According to r2SCAN+rVV10, the reaction Ag* + THF(g) → Ag(THF)* at a top Ag atom (originally bonded to 4 Cl) on (100) facet of AgCl (1.81 nm² slab cell) (remark: not checked against measurements; the whole slab distorted, so it may not be the real surface) has a reaction energy for uptake of the ligand of -0.71 eV. According to HSE06-D3(BJ)//r2SCAN+rVV10, the reaction Zn(CH3)* + F* + Al(CH3)3(g) → Zn(CH3)2* + AlF(CH3)2(g) at a top Zn atom (originally bonded to 5 F) on (101) facet of ZnF₂ (1.32 nm² slab cell) (remark: not checked against measurements; a state may be metastable) has a reaction energy for uptake of the ligand of 0.02 eV. At the rev-vdW-DF2//r2SCAN+rVV10 level, the reaction Cd* + CO(g) → Cd(CO)* at a top Cd atom (originally bonded to 7 F) on (111) facet of CdF₂ (1.50 nm² slab cell) (remark: not checked against measurements) shows a reaction energy for uptake of the ligand of -0.32 eV. At the rev-vdW-DF2//r2SCAN+rVV10 level, the reaction Cu* + Cl* + NH3(g) → Cu(NH2)* + HCl(g) at a top Cu atom (originally bonded to 4 Cl) on CuCl2(001) (1.67 nm² cell) (remark: not checked against measurements; a lower magnetic state may exist; its electronic state is in doubt) shows a reaction energy for uptake of the ligand of 0.44 eV. According to r2SCAN+rVV10, the reaction Ca* + F* + H2(g) → CaH* + HF(g) at a top Ca atom (originally bonded to 7 F) on (111) facet of CaF₂ (1.52 nm² slab cell) (remark: not checked against measurements) has a reaction energy for uptake of the ligand of 2.54 eV. According to RPBE//r2SCAN+rVV10, the reaction Sc* + N2H4(g) → Sc(N2H4)* at a top Sc atom (originally bonded to 5 F) on fivefold site of ScF₃(100) (1.62 nm² slab cell) (remark: not checked against measurements; includes a rearrangement of the surface) has a reaction energy for uptake of the ligand of -1.10 eV. According to r2SCAN+rVV10, the reaction Pb* + F* + SiI4(g) → PbI* + SiFI3(g) at a top Pb atom (originally bonded to 7 F) on (111)-oriented β-PbF₂ surface (1.35 nm² slab cell) (remark: not checked against measurements; may include a rearrangement of the surface) has a reaction energy for uptake of the ligand of -1.32 eV. According to rev-vdW-DF2//r2SCAN+rVV10, the reaction Al(PMe3)* + PMe3(g) → Al(PMe3)2* at a top Al atom (originally bonded to 6 F) on (011̄2) surface of α-AlF₃ at its hexacoordinate site (1.92 nm² slab cell) (remark: not checked against measurements; a state may be metastable) has a reaction energy for uptake of the ligand of 0.64 eV. According to RPBE//r2SCAN+rVV10, the reaction Zr* + F* + HCOOH(g) → Zr(HCOO)* + HF(g) at the added Zr atom (originally bonded to 6 F) on β-ZrF₄(100) with one additional formula unit of ZrF₄ (1.54 nm² slab cell) (remark: not checked against measurements) has a reaction energy for uptake of the ligand of 0.40 eV. At the RPBE//r2SCAN+rVV10 level, the reaction BaI* + F* + HI(g) → BaI2* + HF(g) at a top Ba atom (originally bonded to 7 F) on (111) facet of BaF₂ (1.48 nm² slab cell) (remark: not checked against measurements; a state may be metastable) shows a reaction energy for uptake of the ligand of 0.09 eV. According to r2SCAN+rVV10, the reaction Sn(C2H5)3* + F* + C2H6(g) → Sn(C2H5)4* + HF(g) at a top Sn atom (originally bonded to 5 O and 1 F) on fluorinated rutile SnO₂(110) slab with 9.3 surface F per nm² (1.29 nm² slab cell) (remark: not checked against measurements; a state may be metastable; sensitive to the slab's thickness) has a reaction energy for uptake of the ligand of 2.61 eV. At the r2SCAN+rVV10 level, the reaction ZrH3* + F* + SiH4(g) → ZrH4* + SiH3F(g) at a top Zr atom (originally bonded to 6 F) on β-ZrF4(-111) (1.80 nm² cell) (remark: not checked against measurements) shows a reaction energy for uptake of the ligand of 0.35 eV. At the ωB97M-V//r2SCAN+rVV10 level, the reaction Fe* + F* + HBr(g) → FeBr* + HF(g) at a top Fe atom (originally bonded to 5 F) on FeF3(01-12) at its fivefold site (1.33 nm² cell) (remark: not checked against measurements; a state may be metastable) shows a reaction energy for uptake of the ligand of -0.23 eV. At the ωB97M-V//r2SCAN+rVV10 level, the reaction Mn* + Cl* + HNMe2(g) → Mn(NMe2)* + HCl(g) at a top Mn atom (originally bonded to 5 Cl) on (101̄4) facet of MnCl₂ (1.58 nm² slab cell) (remark: not checked against measurements) shows a reaction energy for uptake of the ligand of 1.01 eV. At the HSE06-D3(BJ)//r2SCAN+rVV10 level, the reaction Hf(CF3COO)* + Cl* + CF3COOH(g) → Hf(CF3COO)2* + HCl(g) at a top Hf atom (originally bonded to 4 O and 3 Cl) on m-HfO₂(1̄11) chlorinated to 9.2 Cl per nm² (1.31 nm² slab cell) (remark: not checked against measurements; includes the strain of a crowded layer; may include a rearrangement of the surface) shows a reaction energy for uptake of the ligand of -0.39 eV. According to RPBE//r2SCAN+rVV10, the reaction Co* + en(g) → Co(en)* (en = ethylenediamine) at the added Co atom (originally bonded to 4 Cl) on CoCl₂(101̄4) plus one CoCl₂ unit (1.49 nm² slab cell) (remark: not checked against measurements; its electronic state is in doubt) has a reaction energy for uptake of the ligand of -1.27 eV. According to ωB97M-V//r2SCAN+rVV10, the reaction Ti* + Htfac(g) → Ti(tfac)* + H* (on O) (tfac = trifluoroacetylacetonate) at a top Ti atom (originally bonded to 5 O) on bare anatase TiO2(101) (1.55 nm² cell) (remark: not checked against measurements) has a reaction energy for uptake of the ligand of -1.55 eV. At the r2SCAN+rVV10 level, the reaction YCl3* + THF(g) → YCl3(THF)* at a top Y atom (originally bonded to 5 O) on bare bixbyite Y2O3(111) (1.94 nm² cell) (remark: not checked against measurements; a state may be metastable) shows a reaction energy for uptake of the ligand of -0.39 eV. At the RPBE//r2SCAN+rVV10 level, the reaction CrCl2* + F* + HCl(g) → CrCl3* + HF(g) at a top Cr atom (originally bonded to 5 F) on fivefold site of CrF₃(011̄2) (1.27 nm² slab cell) (remark: not checked against measurements; a state may be metastable) shows a reaction energy for uptake of the ligand of 1.02 eV. According to rev-vdW-DF2//r2SCAN+rVV10, the reaction Cu* + CO(g) → Cu(CO)* at a top Cu atom (originally bonded to 3 Br) on (110) facet of CuBr (1.78 nm² slab cell) (remark: not checked against measurements; the whole slab distorted, so it may not be the real surface) has a reaction energy for uptake of the ligand of -0.93 eV. According to r2SCAN+rVV10, the reaction Hf* + NH3(g) → Hf(NH3)* at a top Hf atom (originally bonded to 6 F; already out on the surface, 6.3 Å from its lattice site) on F-covered monoclinic HfO₂(1̄11), 18.3 F atoms/nm² (after surface restructuring, in a cell of 1.31 nm²) (remark: not checked against measurements; the surface has many rebuilt forms, and lower ones may exist; the surface is metastable, as it has a lower form) has a reaction energy for uptake of the ligand of -1.63 eV. At the ωB97M-V//r2SCAN+rVV10 level, the reaction GaBr* + F* + HBr(g) → GaBr2* + HF(g) at the added Ga atom (originally bonded to 6 F) on GaF₃(011̄2) plus one GaF₃ unit (2.01 nm² slab cell) (remark: not checked against measurements; a state may be metastable) shows a reaction energy for uptake of the ligand of -0.30 eV. At the rev-vdW-DF2//r2SCAN+rVV10 level, the reaction SnI3* + F* + SiI4(g) → SnI4* + SiFI3(g) at a top Sn atom (originally bonded to 6 F) on SnF4(001) (1.65 nm² cell) (remark: not checked against measurements; a state may be metastable) shows a reaction energy for uptake of the ligand of -0.79 eV. At the r2SCAN+rVV10 level, the reaction Pd* + CH3CN(g) → Pd(CH3CN)* at a top Pd atom (originally bonded to 4 Cl) on α-PdCl₂(110) surface (1.55 nm² slab cell) (remark: not checked against measurements; a state may be metastable) shows a reaction energy for uptake of the ligand of -0.07 eV. According to RPBE//r2SCAN+rVV10, the reaction AlBr* + F* + HBr(g) → AlBr2* + HF(g) at a top Al atom (originally bonded to 3 F and 3 O) on surface-fluorinated α-Al₂O₃(0001), 10.2 F nm⁻² (after surface restructuring, in a cell of 1.37 nm²) (remark: not checked against measurements; the surface has many rebuilt forms, and lower ones may exist) has a reaction energy for uptake of the ligand of 0.53 eV. At the rev-vdW-DF2//r2SCAN+rVV10 level, the reaction Ga(tfac)2* + F* + Htfac(g) → Ga(tfac)3* + HF(g) (tfac = trifluoroacetylacetonate) at a top Ga atom (originally bonded to 3 F and 2 O) on (010) surface of fluorinated β-Ga₂O₃, 11.6 F atoms/nm² (1.37 nm² slab cell) (remark: not checked against measurements; a state may be metastable; crowded by its periodic images; the surface is metastable, as it has a lower form) shows a reaction energy for uptake of the ligand of 0.50 eV. According to ωB97M-V//r2SCAN+rVV10, the reaction Ni* + NH3(g) → Ni(NH3)* at a top Ni atom (originally bonded to 5 F) on (110) facet of NiF₂ (1.20 nm² slab cell) (remark: not checked against measurements) has a reaction energy for uptake of the ligand of -1.75 eV. According to r2SCAN+rVV10, the reaction MgCl2* + en(g) → MgCl2(en)* (en = ethylenediamine) at a top Mg atom (originally bonded to 5 O) on adsorbate-free MgO(100) (1.41 nm² slab cell) (remark: not checked against measurements; a state may be metastable) has a reaction energy for uptake of the ligand of -1.59 eV. At the rev-vdW-DF2//r2SCAN+rVV10 level, the reaction Si* + F* + iPrOH(g) → Si(OiPr)* + HF(g) at a top Si atom (originally bonded to 3 N and 1 F) on β-phase Si₃N₄(0001) with surface densities of 6.0 nm⁻² for fluorine and 6.0 nm⁻² for NH (1.50 nm² slab cell) (remark: not checked against measurements) shows a reaction energy for uptake of the ligand of 0.21 eV. At the rev-vdW-DF2//r2SCAN+rVV10 level, the reaction In* + F* + CH3SH(g) → In(SCH3)* + HF(g) at a top In atom (originally bonded to 6 F) on (011̄2) facet of InF₃ (1.17 nm² slab cell) (remark: not checked against measurements) shows a reaction energy for uptake of the ligand of -0.42 eV. According to r2SCAN+rVV10, the reaction Hf* + CO(g) → Hf(CO)* at the added Hf atom (originally bonded to 6 F) on HfF₄(100) plus one HfF₄ unit (1.52 nm² slab cell) (remark: not checked against measurements) has a reaction energy for uptake of the ligand of -0.56 eV. According to r2SCAN+rVV10, the reaction Cu(NH3)* + NH3(g) → Cu(NH3)2* at a top Cu atom (originally bonded to 3 Cl) on (110) facet of CuCl (1.60 nm² slab cell) (remark: not checked against measurements; a state is an ion pair, not a neutral adsorbed molecule; the whole slab distorted, so it may not be the real surface) has a reaction energy for uptake of the ligand of -0.91 eV.